Simulation summary

Crystal	Symmetry	Theory	Electron effective mass [m_e]
I2 O8 U1	No. 14	r2SCAN	18.00
FePdBr5	C2/c	r2SCAN+U+rVV10	1.10
Cl6 Na3 Pm1	No. 146	r2SCAN+rVV10	4.50
C₅H₂AgN₅	No. 33	r2SCAN+rVV10	5.40
Ag1 Ga1 Po1 Se1	No. 24	r2SCAN+rVV10	0.05
Y3SeBr7	P3m1	r2SCAN+rVV10	1.40
K2 Na1 Nb1 O4	No. 82	r2SCAN	0.69
In4 Mg1 Mn1 S8	No. 160	r2SCAN	0.17
In1 O6 Sc1 W1	No. 163	r2SCAN	1.20
C4H10Bi	P21/c	r2SCAN+rVV10	1.30
Ba2 In1 Pm1 S5	No. 36	r2SCAN+rVV10	0.34
Br1 Cl1 K1	No. 12	r2SCAN+rVV10	1.70
Sr5Ta4O15	P-3m1	r2SCAN	1.20
Ce1 Er3 S6	No. 11	r2SCAN	0.77
Cr3 Mg1 O24 S3 Se3	No. 1	r2SCAN+U	15.00
Ni1 O4 Te1	No. 74	r2SCAN+U	0.58
RbZnScCl6	P-31c	r2SCAN+rVV10	4.30
Ra2UHfO6	Fm-3m	r2SCAN+U	3.90
La1 Mn1 O1 Sb1	No. 129	r2SCAN	2.60
Ca1 Mn2 O6 Zr1	No. 146	r2SCAN+U	2.10
Be1 Br5 Ca1 K1	No. 15	r2SCAN+rVV10	0.46
Au1 C2 N7 Sr6	No. 18	r2SCAN	0.71
Ag2 H6 Na1 Rb3	No. 164	r2SCAN	1.00
C11H17Cl3O4	P21	r2SCAN+rVV10	6.40
Hg1 S2 Zn1	No. 122	r2SCAN	0.13
O6 Sm3 Tb1	No. 148	r2SCAN	0.48
Ba3 Na1 S6 U1	No. 167	r2SCAN+rVV10	4.20
Br4 Ge1 Tl2	No. 12	r2SCAN+rVV10	0.30
CsCoScCl6	C2	r2SCAN+U+rVV10	24.00
ZnPdCl6	P-31c	r2SCAN+rVV10	5.00
Ag1 O6 V2	No. 15	r2SCAN	7.70
Rb1 S2 Se1	No. 1	r2SCAN+rVV10	0.89